r²SCAN predicts that the O_{i}-Cl_{C} associate in 4H-SiC (4H polytype, charge +1, Cs symmetry, atom: the defect's O, with 2 Si as neighbours) (remark: the structure may be metastable in r2SCAN; may depend on the cell's size and k-points) has a Si-O-Si angle of 172 °.